| Crystal | Space group | System | Theory | Remark | Substitutional energy [eV] |
|---|---|---|---|---|---|
| In5AlAs3Sb3 | Pm | Zn substituting for In (site 4 of 5), 1 in 10 | N12 | - | 0.40 |
| orthorhombic TaW4Mo3 | Pmmm | substitutional rhenium on the molybdenum site (Re_Mo) (site 1 of 2), 1 in 12 | HSE06 hybrid DFT | - | -0.19 |
| tetragonal dizirconium silicide | I4/mcm | substitutional titanium on the zirconium site (Ti_Zr), 1 in 16 | GGA-PBEsol | - | 0.41 |
| hexagonal Mg2Pd3Sn3 | P63/mcm | substitutional lithium on the magnesium site (Li_Mg), 1 in 8 | rMS-RPBEl | doubtful: it includes the strain energy of another functional's geometry | -0.14 |
| ScTiNi | Pnma | Zr substituting for Sc, 1 in 8 | HSE06 hybrid DFT | - | 0.23 |
| trigonal SrBi2O6 | P-31m | substitutional copper on the bismuth site (Cu_Bi), 1 in 6 | r2SCAN+rVV10 | - | 3.79 |
| Sc4Ru3In | P4/mmm | Zr substituting for Sc, 1 in 16 | r2SCAN meta-GGA | - | -0.08 |
| Rh3Sn4 | R-3m | Ag substituting for Rh (next to 2 Rh and 6 Sn), 1 in 12 | MACE-MPA-0 (machine-learned potential) | - | 0.99 |
| orthorhombic Cd2Zn2SSe3 | Amm2 | substitutional bismuth on the selenium site (Bi_Se) (site 2 of 2), 1 in 12 | DFT-LDA | doubtful: it includes the strain energy of another functional's geometry | 2.62 |
| BaSrRu2O6 | I-42m | Bi substituting for Ru, 1 in 6 | GGA-PBEsol | - | 0.33 |
| NpTe | Fm-3m | I substituting for Te, 1 in 16 | GGA-PBEsol | - | 0.68 |
| MgV2HfO6 | R3 | Ta substituting for Hf, 1 in 4 | GGA-PBEsol | - | 2.06 |
| tetragonal MoCuAl4 | P4/mmm | substitutional cobalt on the copper site (Co_Cu), 1 in 4 | HSE06 hybrid DFT | - | 0.29 |
| Y2Pt3PdGe4 | C222 | Cu substituting for Pt (4-fold site), 1 in 9 | GGA-PBEsol | - | 0.90 |
| triclinic MnGa2S3Te | P1 | substitutional zinc on the gallium site (Zn_Ga) (site 1 of 2), 1 in 10 | MACE-MPA-0+D3(BJ) (machine-learned potential) | - | 0.23 |
| monoclinic ZrNbNO3 | P21 | substitutional indium on the zirconium site (In_Zr), 1 in 4 | PET-OMat-S (machine-learned potential) | - | 6.64 |
| IrRhNi2 | I-4m2 | Pd substituting for Rh, 1 in 9 | r2SCAN meta-GGA | - | 0.53 |
| NaGeSbO5 | C2/c | S substituting for O (site 2 of 3), 1 in 20 | optB88-vdW | doubtful: it includes the strain energy of another functional's geometry | 2.97 |
| monoclinic B5N3As2 | Cm | substitutional tellurium on the arsenic site (Te_As) (site 1 of 2), 1 in 6 | OFR2 | doubtful: it includes the strain energy of another functional's geometry | 4.14 |
| A15 Nb3Si | - | substitutional antimony on the silicon site (Sb_Si), 1 in 8 | r2SCAN+SOC | - | 0.33 |
| monoclinic wolframite-type CuWO4 | P2/c | Y substituting for W, 1 in 4 | HSE06 hybrid DFT | not the ground state | 3.07 |
| orthorhombic TaIr | Pmma | substitutional germanium on the iridium site (Ge_Ir) (site 1 of 2), 1 in 12 | DFT-LDA | doubtful: it includes the strain energy of another functional's geometry | 1.05 |
| SnSiGe2 | P3m1 | Al substituting for Sn (site 1 of 4), 1 in 12 | r2SCAN meta-GGA | - | -0.37 |
| Cs3RbHg2Sn2 | Pm, no. 6 | potassium-for-rubidium substitution, 1-in-4 replacement | GGA-PBEsol | - | 0.02 |
| orthorhombic Sc2In2GaN5 | Immm | substitutional cadmium on the scandium site (Cd_Sc), 1 in 6 | DFT-LDA | doubtful: it includes the strain energy of another functional's geometry | 6.42 |
| trigonal SrSn2 | P-3m1 | substitutional arsenic on the tin site (As_Sn), 1 in 18 | r2SCAN meta-GGA | - | 0.23 |
| Zr3CuAl3Si2 | P31m | Pb substituting for Al, 1 in 9 | r2SCAN+SOC | - | 2.37 |
| orthorhombic YCuMnTe3 | Cmcm | substitutional iron on the manganese site (Fe_Mn), 1 in 6 | r2SCAN meta-GGA | doubtful: it includes the strain energy of another functional's geometry | 1.19 |
| ZnSb2Te | R3m | Br substituting for Te, 1 in 7 | DFT-LDA | doubtful: it includes the strain energy of another functional's geometry | -0.37 |
| trigonal Sn3Ge8Si | P3m1 | substitutional arsenic on the germanium site (As_Ge) (site 4 of 8), 1 in 24 | DFT-LDA | doubtful: it includes the strain energy of another functional's geometry | 0.05 |
| monoclinic strontium dialuminate | C2/c | substitutional bromine on the oxygen site (Br_O) (site 1 of 4), 1 in 28 | r2SCAN meta-GGA | - | 6.96 |
| monoclinic BaCuSi2P3 | P21/m | substitutional sodium on the barium site (Na_Ba), 1 in 6 | HSE06 hybrid DFT | doubtful: it includes the strain energy of another functional's geometry | 2.97 |